Computed values

Task: estimate the rev-vdW-DF2 result for CH<sub>2</sub>OH* on Ir(111) bearing 2.5 pre-adsorbed N,N′-dimethylacetamidinate (Me-amd) ligands per nm² (1.61 nm² cell, Me-amd: N,N'-dimethylacetamidinate).
Answer: d<sub>min</sub>(C–Ir), adsorbate C to surface Ir 2.09 angstrom, d<sub>min</sub>(O–Ir), adsorbate O to surface Ir 2.28 angstrom, C–H bond length in the adsorbate 1.10 angstrom, C–O bond length in the adsorbate 1.48 angstrom and O–H bond length in the adsorbate 0.99 angstrom